DFT results

r²SCAN+D4 predicts that molybdenum ditelluride in C2/m has a G-modulus of 18 GPa and a Young's modulus of elasticity of 46 GPa.
r2SCAN gives the barium iridium germanide Ba$_{2}$Ir$_{2}$Ge in Immm a G-modulus of 23 GPa and a Young's modulus of elasticity of 62 GPa.
r²SCAN+rVV10 gives Bi17Te2 in R-3m a G-modulus of 11 GPa and a Young's modulus of elasticity of 29 GPa.
r²SCAN+rVV10 gives CuNOF$_{4}$ in C2/m a G-modulus of 22 GPa and a Young's modulus of elasticity of 56 GPa.